DFT results

formula & space group & system & measured & theory & remark & result \\
\hline
monoclinic VSnPtSe$_6$ & No. 8 & - & - & r2SCAN+D3(BJ) & - & net magnetization 0.15 μB per atom \\
Hf2ZrSn2Se10 & P-3m1 & - & - & rVV10 & - & calculated largest spacing between adjacent energy levels near the Fermi level 0.251 eV; calculated HOMO-LUMO energy gap ΔE$_{HL}$ 0.251 eV \\
hexagonal CaPt$_3$Al$_2$ & No. 191 & - & - & DFT-PBEsol & - & elastic stiffness coefficient c$_{44}$ 70.10 GPa; ν (Hill average) 0.276; longitudinal acoustic velocity (polycrystalline average) 4.833 km s⁻¹; polycrystalline transverse sound velocity 2.689 km s⁻¹; Debye temperature Θ$_D$ from the average sound velocity 344.0 K \\
cubic ordered Ba$_{0.75}$Ca$_{0.25}$O & No. 221 & - & - & hybrid DFT (HSE06) & doubtful: the cell and its end members may not have kept one structure & excess enthalpy over a mechanical mixture of Fm$\bar{3}$m BaO and Fm$\bar{3}$m CaO 125.1 meV atom⁻¹ \\
SrNi2Ga9 & P6/mmm & Pb substituting for Ga (2-fold site), 1 in 18 & - & DFT (r2SCAN) & - & density of states N(E) averaged over approximately E$_F$ ± 0.4 eV 0.349 states/eV per atom \\
rhombohedral Ni$_3$Sn$_2$ & No. 166 & - & - & SevenNet-l3i5 (machine-learned potential) & - & atomic volume 15.6 Å^3/atom \\
orthorhombic ordered Hg$_{0.5}$Zn$_{0.5}$Se$_{0.5}$Te$_{0.5}$(100) & No. 31 & 8.5 Å thick film & - & r2SCAN+SOC & - & calculated band gap 1.38 eV \\
orthorhombic PdAu$_6$Al & No. 69 & - & - & DFT (r2SCAN) & - & calculated band gap 0.00 eV \\
MgNiO3 & Pnma & - & - & SevenNet-0 (machine-learned potential) & - & frequency of the lowest Γ-point optical mode (negative values denote imaginary frequencies) 78.54 cm⁻¹ \\
orthorhombic HfMoN$_2$ & No. 62 & - & - & DFT (r2SCAN) & - & formation energy per atom -1.26 eV atom⁻¹ \\
orthorhombic BaAl$_2$Se$_2$Te$_2$ & No. 66 & - & - & B1WC & - & calculated band gap 3.02 eV \\
rhombohedral Sr$_3$VPO$_8$ & No. 160 & - & - & DFT (r2SCAN) & - & formation energy per atom -3.17 eV atom⁻¹ \\
tetragonal Rb$_2$CdCl$_2$Br$_2$ & No. 139 & - & - & PET-OMAD-S+D3(BJ) (machine-learned potential) & - & atomic volume 30.9 Å^3/atom \\
orthorhombic MoIr$_2$ & No. 63 & - & - & r2SCAN+rVV10+SOC & - & density of states N(E) averaged over approximately E$_F$ ± 0.2 eV 0.635 states/eV per atom \\
triclinic TiV$_7$O$_{16}$ & No. 1 & - & - & DFT-PBEsol & - & largest single-site spin moment (m$_{max}$) 0.906 Bohr magnetons; excess enthalpy over a mechanical mixture of Pbca TiO$_2$ and Pbca VO$_2$ 8.855 meV atom⁻¹ \\
TaIrGe & F-43m & - & - & DFT-PBEsol & - & formation energy per atom -0.59 eV atom⁻¹ \\
hexagonal Ni$_3$In(0001) & No. 194 & 8.3 Å thick film & - & DFT (r2SCAN) & - & electron work function 4.71 eV \\
tetragonal Hf$_3$Fe$_2$Cu(110) & No. 123 & 6.6 Å thick film & - & DFT-PBEsol & - & surface energy per unit area 2.13 J m-2 \\
monoclinic Ag$_2$In$_3$Sn$_2$(100) & No. 12 & 8.3 Å thick film & - & DFT-PBEsol & doubtful: the cells may differ in a second way, such as a distortion that only some of them made, so their differences needn't come from the stated change & surface energy per unit area 0.51 J m-2 \\
LaScC & Pmmn & neutral C vacancy, 36-atom cell & - & r2SCAN+SOC & doubtful: the average over energy may be far from the value at the Fermi level itself, and can even change the other way & density of states N(E) averaged over approximately E$_F$ ± 0.4 eV 0.852 states/eV per atom \\
orthorhombic VNi & No. 62 & point defect Ti$_{V}$ (10-fold site), 1/16 substitution & - & DFT-PBEsol & - & substitution energy E$_{sub}$ -0.60 eV \\
BaRh2B2 & I4/mmm & (101) surface, 11.0 Å film & - & rMS-RPBEl & - & density of states N(E) averaged over approximately E$_F$ ± 0.2 eV 0.453 states/eV per atom \\
orthorhombic Sr$_2$SiO$_4$(001) & No. 70 & 16.1 Å thick film & - & PBEsol+D3(BJ) & - & IP 5.79 eV \\
trigonal BaCo$_2$P$_2$O$_8$ & No. 147 & neutral point defect Va$_{P}$, 39-site supercell & - & EV93 & doubtful & net spin magnetisation per cell 16.92 Bohr magnetons; largest single-site spin moment (m$_{max}$) 2.934 Bohr magnetons \\
orthorhombic BiInS$_3$(001) & No. 62 & 19.5 Å thick film & - & PET-MAD-S 1.6 (machine-learned potential) & - & surface energy per unit area 0.15 J m-2 \\
orthorhombic KZrF$_5$(001) & No. 71 & 9.1 Å thick film & - & SevenNet-l3i5+D3(BJ) (machine-learned potential) & - & surface energy per unit area 0.26 J m-2 \\
monoclinic SmMoO$_4$Cl & No. 12 & - & - & mTASK & - & largest single-site spin moment (m$_{max}$) 4.904 Bohr magnetons \\
cristobalite-like GeSe2 & I-42d & Zn substituting for Ge, 25% Zn & undoped GeSe2 (amorphous): optical gap = 2.2 eV (optical absorption) & DD-RSH-CAM & - & calculated largest spacing between adjacent energy levels near the Fermi level 1.702 eV; calculated HOMO-LUMO energy gap ΔE$_{HL}$ 1.702 eV \\
orthorhombic CsRbTe$_3$ & No. 36 & - & - & r2SCAN+SOC & doubtful: it includes the strain energy of another functional's geometry & formation energy per atom -0.90 eV atom⁻¹ \\
tetragonal MgIn$_2$ & No. 139 & point defect Ag$_{Mg}$, 1/9 substitution & - & DFT (LDA) & - & density of states N(E) averaged over approximately E$_F$ ± 0.4 eV 0.429 states/eV per atom \\
tetragonal ZrInTe & No. 129 & point defect Se$_{Te}$, 1/8 substitution & - & hybrid DFT (HSE06) & - & substitution energy E$_{sub}$ -0.36 eV \\
BeO & F-43m & (110) surface, 8.1 Å film & - & HISS & doubtful: it includes the strain energy of another functional's geometry & surface energy per unit area 1.62 J m-2 \\